DFT results

B at the Σ11 (113)[1-10] symmetric tilt grain boundary in bcc W, one solute atom per 1.00 nm²; RPBE (remark: only its sign in r2SCAN was checked against measurements); solute-induced change in the work of separation per solute atom in the Rice-Wang model, lowest-energy site on either fracture surface (negative = embrittling) 0.66 eV
W replacing Ti at the bcc Ta(110)/C54 TiSi$_2$(001) coincidence interface, 1 solute atom per 1.18 nm², 6:15 surface cell match, 10.7° rotation, Ta strained by 1.6% and 0.2%, a < b < c setting; GGA-PBEsol (remark: the same calculation in r2SCAN missed its lab check; an idealized interface, with no sites tried inside the Ta; the conductor would break within itself first); Rice-Wang change in work of separation per solute atom, solute on the Ta fracture surface (negative if embrittling) 3.09 eV